First-principles data

We ran PBEsol on L1₁-ordered CuPt (lattice parameters set to NiPt values) and found that its out-of-plane (c-axis) ρλ product is 14.68 10⁻¹⁶ Ω m².

We ran r²SCAN on C11b Hf2Cu (+1.6% biaxial strain parallel to (001)) and found that its average DOS within approximately ±0.2 eV of the Fermi level is 0.509 states/eV per atom, its ⟨vF⟩ is 3.808 10⁵ m/s, its strain energy is 5.170 meV per atom and its mean in-plane stress σ∥ (positive = tensile) is 2.846 GPa.